First-principles data

amorphous In-Ga-Zn oxide (In:Ga:Zn = 3:1:1), O atom (bonded to 3 In at 2.06 to 2.14 Å), defect-free, quenched sample 6 by r2SCAN (remark: such values missed their lab check; a learned potential made the glass; the sign means little, as η is near 1) → ¹⁷O NMR quadrupolar coupling parameter C_Q 3.72 MHz, EFG asymmetry parameter η 0.98